strontium thioaluminate (SrAl₂S₄) in I422 ((110) biaxial strain, ε_∥ = +1.6%, ε_⊥ = 0) was studied in PET-OMat-S (machine-learned potential), where its softest optical mode frequency at q = 0 (negative if unstable) equals 49.79 cm-1.

AgZn2Ga in R3m was studied in r2SCAN, where its softest optical mode frequency at q = 0 (negative if unstable) equals 55.86 cm-1.

Within PBEsol, mercury selenogallate (HgGa₂Se₄) in P4̄2m is found to have a softest optical mode frequency at q = 0 (negative if unstable) of 43.31 cm-1.

CrB-type ScSi in Cmcm (-3% uniaxial strain along [010]) was studied in CHGNet 0.3.0 (machine-learned potential), where its softest optical mode frequency at q = 0 (negative if unstable) equals 66.98 cm-1.

Sr₃AsBr₃ in Pm3̄m (with the lattice vectors of Sr₃SbBr₃) was studied in PET-MAD-S 1.6 (machine-learned potential), where its softest optical mode frequency at q = 0 (negative if unstable) equals 43.24 cm-1.

the lithium lanthanum titanium oxide LiLaTiO₄ in P4/nmm was studied in PBEsol, where its softest optical mode frequency at q = 0 (negative if unstable) equals 75.37 cm-1, its Tr(κ_L)/3 at 300 K equals 5.554 W m⁻¹ K⁻¹, its κ_L (⊥ c, 300 K) equals 6.277 W m⁻¹ K⁻¹, its κ_ph ∥ c at 300 K equals 4.106 W m⁻¹ K⁻¹ and its average lattice thermal conductivity of the isotopically pure crystal at 300 K equals 5.589 W m⁻¹ K⁻¹.

CaBi2SnO6 in R3 was studied in PBEsol, where its softest optical mode frequency at q = 0 (negative if unstable) equals 76.98 cm-1, its mean electronic dielectric constant ε_∞ equals 5.656, its n_avg (long-wavelength limit, mean over directions) equals 2.378 and its birefringence Δn (n_e − n_o) equals -0.078.

Within HSE06, the molybdenum iridium silicide Mo₂IrSi₃ in P4/mmm is found to have a softest optical mode frequency at q = 0 (negative if unstable) of 36.15 cm-1.